- 1T-hafnium diselenide, two-dimensional crystal, 5 ML: HSE06@PBE conduction band minimum below the vacuum level 4.75 eV
- Al2B3As5(11-20) surface in R3m, rhombohedral, film 3.6 angstroms in thickness: GGA-PBEsol conduction band minimum below the vacuum level 4.04 eV
- Sn3CGe2(11-20) surface in P3m1, trigonal, film 4.1 angstroms in thickness: GGA-PBE conduction band minimum below the vacuum level 3.97 eV
- bismuth oxybromide (BiOBr), Pb-on-Bi substitution in a sheet, sublattice concentration 1/8: GGA-PBE (remark: doubtful) conduction band minimum below the vacuum level 6.96 eV